Computed values

At the DFT-PBEsol level, tetragonal (P42/nmc) Hf0.5Zr0.5O2:Al,H with Al at a cation-site fraction of 6.25% and H at an anion-site fraction of 3.12% (unstressed, disorder represented by a single Hf15Zr15Al2O62H2 quasirandom cell) (remark: the same calculation in r2SCAN+rVV10 missed its lab check; the tetragonal cell is distorted, and is tetragonal only on average) shows a total energy difference with respect to the polar Pca2_1 polymorph of 11.8 meV per formula unit. At the DFT-PBEsol level, antipolar orthorhombic (Pbca) HfO2 with Se on 3.12% of the anion sites (Hf32O62Se2 supercell, cell shape and volume relaxed to zero stress) (remark: not checked against measurements) shows a total energy difference with respect to the polar Pca2_1 polymorph of -21.2 meV per formula unit. At the HSE06 on r2SCAN+rVV10 geometries level, m-phase HfO2 (P21/c) containing scandium at 3.12% and vanadium at 3.12% of all cations (unstressed, disorder represented by a single Hf30ScVO64 quasirandom cell) (remark: not checked against measurements) shows a total energy difference with respect to the polar Pca2_1 polymorph of -62.4 meV per formula unit. According to DFT (LDA), tetragonal (P42/nmc) Hf0.75Zr0.25O2 with Mg on 3.12% of the cation sites and compensating vacancies on 1.56% of the O sites (stress-free, one quasi-random Hf23Zr8MgO63 cell) (remark: the same calculation in r2SCAN+rVV10 missed its lab check) has a total energy difference with respect to the polar Pca2_1 polymorph of 33.8 meV per formula unit. At the r2SCAN+rVV10 level, m-phase Hf0.5Zr0.5O2 (P21/c) containing aluminum at 6.25% and tungsten at 3.12% of all cations (unstressed, disorder represented by a single Zr15Hf14Al2WO64 quasirandom cell) (remark: not checked against measurements) shows a total energy difference with respect to the polar Pca2_1 polymorph of -32.7 meV per formula unit. According to DFT (LDA), t-phase Hf0.5Zr0.5O2 (space group P42/nmc) with 12.5 cation% Sc and 6.25 cation% Mo (unstressed, disorder represented by a single Hf13Zr13Sc4Mo2O64 quasirandom cell) (remark: the same calculation in r2SCAN+rVV10 missed its lab check) has a total energy difference with respect to the polar Pca2_1 polymorph of 6.1 meV per formula unit. At the r2SCAN+rVV10 level, m-phase HfO2 (P21/c) containing lanthanum at 6.25% and vanadium at 6.25% of all cations (unstressed, disorder represented by a single Hf28La2V2O64 quasirandom cell) (remark: not checked against measurements) shows a total energy difference with respect to the polar Pca2_1 polymorph of -25.0 meV per formula unit. At the DFT (LDA) level, Sc-doped monoclinic ZrO2 (P21/c) with 6.25% of cation sites doped, charge-compensating O vacancies on 1.56% of O sites and uncompensated O vacancies on a further 3.12% (unstressed, disorder represented by a single Zr30Sc2O61 quasirandom cell) (remark: not checked against measurements) shows a total energy difference with respect to the polar Pca2_1 polymorph of -30.6 meV per formula unit. According to DFT (LDA), Ba-Ta co-doped Pbcn HfO2 (6.25 cat.% Ba, 12.5 cat.% Ta) (unstressed, disorder represented by a single Hf26Ta4Ba2O64 quasirandom cell) (remark: not checked against measurements) has a total energy difference with respect to the polar Pca2_1 polymorph of 36.3 meV per formula unit. At the DFT-PBEsol level, monoclinic (P21/c) Hf0.5Zr0.5O2 with Cr on 18.8% of the cation sites and compensating vacancies on 4.69% of the O sites (stress-free, one quasi-random Hf13Zr13Cr6O61 cell) (remark: not checked against measurements) shows a total energy difference with respect to the polar Pca2_1 polymorph of -36.8 meV per formula unit. According to DFT-PBEsol, monoclinic (P21/c) ZrO2 with Y on 6.25% of cation sites and Cl on 3.12% of anion sites (unstressed, disorder represented by a single Zr30Y2O62Cl2 quasirandom cell) (remark: not checked against measurements) has a total energy difference with respect to the polar Pca2_1 polymorph of -56.1 meV per formula unit.